Calculations on GaBNP (space group P-6m2) with rev-vdW-DF2 yield a heat of formation of 1.50 eV atom⁻¹.
With PBE, we obtain for NaMg<sub>4</sub>Sc (space group F-43m) (remark: doubtful: it includes the strain energy of another functional's geometry) a heat of formation of 0.10 eV atom⁻¹.
Calculations on Na3BiSbCl9 (space group P3m1) with PBE yield a heat of formation of -1.25 eV atom⁻¹.
Calculations on CoCu<sub>3</sub> (space group Cmmm) with PBEsol yield a heat of formation of 0.12 eV atom⁻¹.